Task: estimate the r²SCAN+rVV10 result for the band of the antisymmetric deformation of CH3 bonded to Al (4 modes per cell) at the reacting site after the step O-SiMe3* + AlMe3 → O-AlMe2* + SiMe4 (earlier: SiMe3(NMe2) binds at O-H and loses NMe2 as HNMe2) on hydroxylated α-cristobalite SiO$_2$(101) (single silanols, 4.9 OH/nm²) (lateral cell size 1.6 nm²) (remark: not checked against measurements; the product may have lower forms).
Answer: per-cell infrared absorption intensity for light polarized normal to the surface 1.9 km/mol

Task: estimate the r²SCAN+rVV10 result for the band of the bend of SiH bonded to three Si (mixed with the bend of SiH bonded to Ge and two Si; 2 modes per cell) at the reacting site after the step SiH2Cl2(g) → SiHCl2* + H* (at two bonded surface atoms (bare Ge and bare Ge)) on Si(110) surface with all other sites capped by H (lateral cell size 1.3 nm²) (remark: not checked against measurements; the product may have lower forms).
Answer: per-cell infrared absorption intensity for light polarized normal to the surface 0.9 km/mol